DFT results

r²SCAN on HSE06 geometries run on alpha-quartz SiO₂, C at the Si position complexed with Sn at the Si position, charge +1, spin 1/2, about C1 symmetry, nucleus: O with 1 Si at 1.67 Å, with the most spin finished: ¹⁷O C_Q = -15.4 MHz, local spin population from Voronoi analysis = 0.902 electrons
a collision-limit estimate on PBE0-D3(BJ) run on gas-phase reaction Ge(OSiMe3)4 → Ge(OSiMe3)3 + OSiMe3 (remark: not checked against measurements) finished: upper-bound log10 k(p→∞) at 200 °C, with k in s⁻¹ = -29.4, upper-bound log10 k(p→∞) at 300 °C, with k in s⁻¹ = -20.6, upper-bound log10 k(p→∞) at 400 °C, with k in s⁻¹ = -14.4